ScNiBaS3 (P-1, triclinic); r²SCAN; average atomic basin volume of barium from Bader analysis: 26.0 Å3; average atomic basin volume of nickel from Bader analysis: 12.2 Å3; average atomic basin volume of scandium from Bader analysis: 10.2 Å3; average atomic basin volume of sulfur from Bader analysis: 28.0 Å3
Ni3Fe7 (C2/m, monoclinic); r²SCAN; average Bader charge of Fe: 0.16 e; average Bader charge of Ni: -0.37 e